Calculated properties

Co3GeTe4 (I-42m) by PBEsol => V/N 24 A^3/atom
Co₅PdGe₃ (Amm2) by MACE-MPA-0 (machine-learned potential) => V/N 13 A^3/atom
C8H6N2O2Se4 (P-1) by r2SCAN+D4 => V/N 13 A^3/atom
Ga₂B₄As₃Sb₃ (P3m1) by PET-OMAD-S+D3(BJ) (machine-learned potential) => V/N 18 A^3/atom